Crystal & Space group & Method & Result \\
\hline
Tl2ZnCl4 & No. 11 & r²SCAN+rVV10 & mean net atomic charge of Tl from Bader analysis 0.77 e; mean net atomic charge of Zn from Bader analysis 1.14 e; mean net atomic charge of Cl from Bader analysis -0.67 e \\
FeCuSn4 & I4/mcm & r2SCAN & mean net atomic charge of Fe from Bader analysis -0.05 e; mean net atomic charge of Cu from Bader analysis -0.11 e; mean net atomic charge of Sn from Bader analysis 0.04 e \\
Zn2MnTe3 & No. 9 & r²SCAN+rVV10 & mean net atomic charge of Zn from Bader analysis 0.60 e; mean net atomic charge of Mn from Bader analysis 0.96 e; mean net atomic charge of Te from Bader analysis -0.72 e \\
Ba2(H2PO3)2(C2O4) & C2/c & r²SCAN+rVV10 & mean net atomic charge of Ba from Bader analysis 1.71 e; mean net atomic charge of H from Bader analysis 0.03 e; mean net atomic charge of C from Bader analysis 1.74 e; mean net atomic charge of P from Bader analysis 3.66 e; mean net atomic charge of O from Bader analysis -1.43 e \\
β-Na2CuP2O7 & - & r²SCAN+U & mean net atomic charge of Na from Bader analysis 0.90 e; mean net atomic charge of Cu from Bader analysis 1.28 e; mean net atomic charge of P from Bader analysis 3.87 e; mean net atomic charge of O from Bader analysis -1.54 e \\
K2NiF4-type K2MgF4 & - & r2SCAN & mean net atomic charge of K from Bader analysis 0.89 e; mean net atomic charge of Mg from Bader analysis 1.79 e; mean net atomic charge of F from Bader analysis -0.89 e \\
BaAuZn2Ga & No. 107 & r2SCAN & mean net atomic charge of Ba from Bader analysis 1.28 e; mean net atomic charge of Au from Bader analysis -1.03 e; mean net atomic charge of Zn from Bader analysis 0.05 e; mean net atomic charge of Ga from Bader analysis -0.35 e \\
La3WC3 & No. 63 & r2SCAN & mean net atomic charge of La from Bader analysis 1.55 e; mean net atomic charge of W from Bader analysis 0.77 e; mean net atomic charge of C from Bader analysis -1.81 e \\